Calculated properties

Crystal; Space group; Method; Remark; ΔE_f [eV per atom]
ZnTa2Se6; #136; SevenNet-0 (machine-learned potential); -; -0.53
In2SSe2; #109; r²SCAN; -; -0.67
Hf2ZrSnSe6S2; #5; vdW-DF; doubtful: it includes the strain energy of another functional's geometry; -1.16
ScSnO2; #166; GGA-PBEsol; -; -2.53